Crystal	Case	Method	Remark	Harmonic wavenumber of the O–H stretching mode [cm^-1]	d_O-H [angstrom]	H Bader charge [e]
H_i in a-InGaZnO4 (quench rate 3 K/ps)	defect charge +1, OH group bound through O to Zn, Ga and In at 2.02, 2.16 and 2.32 Å, respectively, next-nearest O at 1.74 Å from H	DFT (r2SCAN)	a learned potential made the glass; this method's wavenumbers just missed their lab check	3204	0.991	0.61
H_i in a-In-Ga-Zn-O (In:Ga:Zn = 1:3:6)	+1 charge state, Ga–OH–Zn hydroxyl, d(Ga–O) = 1.87 Å, d(Zn–O) = 2.05 Å, d(H···O) = 1.51 Å to the next O	DFT (r2SCAN)	a learned potential made the glass; this method's wavenumbers just missed their lab check	2592	1.022	0.63
H at an interstitial site in amorphous Ga-Zn oxide (Ga:Zn = 5:1 at. ratio)	charge state q = +1, hydroxyl with r(O–Ga) = 2.03, 2.09 Å, r(O–Zn) = 2.09 Å and r(H···O) = 2.13 Å to the next O	DFT (r2SCAN)	a learned potential made the glass; this method's wavenumbers just missed their lab check	3646	0.970	0.59
H at an interstitial site in amorphous In-Ga oxide (In:Ga = 2:1 at. ratio)	+1 charge, hydroxyl H on an O linked to In at 2.15, 2.20, 2.25 Å, next O at 1.98 Å from H	DFT (r2SCAN)	a learned potential made the glass; this method's wavenumbers just missed their lab check	3336	0.986	0.61
interstitial H in amorphous In-Ga-Sn-Zn oxide (In:Ga:Sn:Zn = 2:1:1:2)	charge +1, as a hydroxyl whose O is bonded to Sn at 2.20 Å, In at 2.24 Å, Zn at 2.28 Å, with the next O 1.78 Å from H	DFT (r2SCAN)	a learned potential made the glass; this method's wavenumbers just missed their lab check	3424	0.982	0.61
H_i in a-In-Ga-Zn-O (In:Ga:Zn = 1:1:2)	charge state q = +1, hydroxyl with r(O–Zn) = 2.03, 2.07 Å, r(O–In) = 2.27 Å and r(H···O) = 1.95 Å to the next O	DFT (r2SCAN)	a learned potential made the glass; this method's wavenumbers just missed their lab check	3320	0.988	0.60
H_i in a-In-Ga-Zn-O (In:Ga:Zn = 2:1:2)	+1 charge state, Zn–OH–In hydroxyl, d(Zn–O) = 1.92 Å, d(In–O) = 2.18 Å, d(H···O) = 1.77 Å to the next O	DFT (r2SCAN)	a learned potential made the glass; this method's wavenumbers just missed their lab check	3226	0.990	0.60
H_i in amorphous In2O3	-1 charge, hydroxyl H on an O linked to In at 2.15, 2.22, 2.44 Å, next O at 2.22 Å from H	DFT (r2SCAN)	a learned potential made the glass; this method's wavenumbers just missed their lab check	3700	0.967	0.56